DFT results

Formula; Space group; System; Theory; Result
Cu₃SbTe₄; I-42m, No. 121; -; HSE06+D3; "density 6.44 g/cm³; energy above competing phases 55 meV/atom"
Sn₂Te₃(0001) slab; R-3m, No. 166; -; r2SCAN+rVV10; work function 4.94 eV
SnAg₂Se₂S; Cmc2₁, No. 36; -; hybrid DFT (HSE06); theoretical band gap 0.81 eV
La₈Si₅ON₁₄; P-1, No. 2; -; DFT (r2SCAN); magnetic moment 0.00 μB/atom
IrNi₂Sc₃; P-3m1, No. 164; -; r2SCAN+rVV10; formation energy -0.69 eV/atom
Gd₃N₂S; P-3m1, No. 164; -; DFT (r2SCAN); bulk modulus 131 GPa
Bi₂O₆S; P2₁/c, No. 14; -; DFT (r2SCAN); formation energy -1.44 eV/atom
ReSn₇Zn₈Cu₁₆S₃₂; I-4, No. 82; -; DFT (r2SCAN); bulk modulus 79 GPa
MnFeGaO4; Imma; -; DFT (r2SCAN); bulk modulus 179 GPa
Bi₂Ca₃Te₆(0001) slab; R-3m, No. 166; -; DFT (r2SCAN); ionization potential 5.82 eV
TcReTa₂; Fm-3m, No. 225; -; DFT (r2SCAN); formation energy -0.55 eV/atom
AlAu₃Cu₄; P4/mmm, No. 123; -; DFT (r2SCAN); volume 14.2 Å³/atom
Zr2Al4C5; R-3m; -; DFT (r2SCAN); formation energy -0.50 eV/atom
Sc₄BiTe₃; I4/mmm, No. 139; -; DFT-PBEsol; bulk modulus 69 GPa
Nb₈Ga₇BO₃₂; Cm, No. 8; -; r2SCANh; volume 12.1 Å³/atom
BiAl₂P; I-42d, No. 122; N at an interstitial site; r2SCAN+rVV10, against HSE06's band edges; "defect's donor level, below the conduction-band bottom 1.20 eV; defect's acceptor level, above the valence-band top 0.79 eV; defect's deepest level, from the nearer band edge 0.67 eV"
Zn₂Pt₃Hf₃; P6₃/mcm, No. 193; -; DFT (r2SCAN); magnetic moment 0.00 μB/atom
InMg₂CuSe₄; Cm, No. 8; -; r2SCAN+rVV10; bulk modulus 55 GPa
In₂GeTe; I-42d, No. 122; -; DFT (r2SCAN); bulk modulus 43 GPa
YScO2; R-3m; (10-11) surface; r2SCAN+rVV10; surface energy 1.41 J/m2
VTl₃Se₂S₂; Fmm2, No. 42; -; r2SCAN+rVV10; volume 27.7 Å³/atom
Sr₈Cr₇O₃₂S(100) slab; P1, No. 1; no spin; DFT (r2SCAN); surface energy 0.39 J/m2
KSbTeO₆; P-6c2, No. 188; -; r2SCAN+rVV10; "density 4.57 g/cm³; cohesive energy 4.13 eV/atom"
Cd₁₆Hg₈Mg₈Se₃₁S; Cm, No. 8; -; HSEsol; volume 27.5 Å³/atom